Calculated properties

With r2SCAN+D3(BJ), we obtain for YPdGa<sub>2</sub> [Cmcm] an energy of formation of -0.89 eV/atom.

Calculations on a sheet of BiSF [P3m1] (number of layers: 1) with rev-vdW-DF2 yield an energy of formation of -1.25 eV/atom.

With LDA, we obtain for TiVO<sub>4</sub> [I4<sub>1</sub>md] (remark: doubtful: it includes the strain energy of another functional's geometry) an energy of formation of -3.08 eV/atom.

Calculations on Ga<sub>2</sub>GeS [I-42d] with MACE-MPA-0+D3(BJ) (machine-learned potential) yield an energy of formation of -0.31 eV/atom.

Calculations on Cs<sub>2</sub>HgTe<sub>2</sub> [Ibam] with HSE06 yield an energy of formation of -0.92 eV/atom.

With MACE-MPA-0 (machine-learned potential), we obtain for Sn<sub>2</sub>Ge<sub>3</sub>C [P3m1] an energy of formation of 0.38 eV/atom.

With MACE-MPA-0 (machine-learned potential), we obtain for HfTi<sub>2</sub>ZrO<sub>8</sub> [I-4] an energy of formation of -3.39 eV/atom.

With HSE06, we obtain for AuZnGe [F-43m] (remark: doubtful: it includes the strain energy of another functional's geometry) an energy of formation of -0.06 eV/atom.

Calculations on Hf4Zr8AgAu3 [I4/mmm] with PBEsol yield an energy of formation of -0.28 eV/atom.

With r²SCAN, we obtain for Pt<sub>4</sub>Ag<sub>5</sub> [I4/mmm] an energy of formation of 0.00 eV/atom.

Calculations on Hf4Zr3C2N5 [I4mm] with SevenNet-0 (machine-learned potential) yield an energy of formation of -1.56 eV/atom.

With r²SCAN, we obtain for SrCaMgP<sub>2</sub> [Cmc2<sub>1</sub>] an energy of formation of -1.27 eV/atom.